Calculated properties

Crystal, System, Theory, Remark, Result
gas-phase ligand exchange Cu(dmap)2 + BCl3 → Cu(dmap)Cl + BCl2OCH(CH2N(CH3)2)(CH3), dmap: 1-dimethylamino-2-propoxide, transition-state theory with Eckart tunneling on PW6B95-D3(BJ)//ωB97X-D3(BJ), "not checked against measurements; in ωB97M-V at 300 °C it's limited by collisions, so only an upper bound; overstated, as the saddle lies below the reactants", log10 of the high-pressure-limit rate constant (cm³ molecule⁻¹ s⁻¹) at 100 °C -9.6; log10 of the high-pressure-limit rate constant (cm³ molecule⁻¹ s⁻¹) at 200 °C -9.6; log10 of the high-pressure-limit rate constant (cm³ molecule⁻¹ s⁻¹) at 300 °C -9.5; log10 of the high-pressure-limit rate constant (cm³ molecule⁻¹ s⁻¹) at 400 °C -9.5
HfO2, "lattice O atom given an initial recoil energy, baddeleyite-type monoclinic cell, a < b < c, β = 99°, recoil atom bonded to 3 Hf, 192-atom supercell at 0 K, PKA direction [0.28 -0.91 -1], 45° off the direction to a bonded neighbour, impact parameter 0.3 Å to the O atom 2.5 Å ahead, single trajectory, PKA energy 39.1 eV", RPBE on r²SCAN geometries, not checked against measurements; the pseudopotentials are a few % off in the closest collision, maximum potential energy along the trajectory relative to the perfect crystal 28.80 eV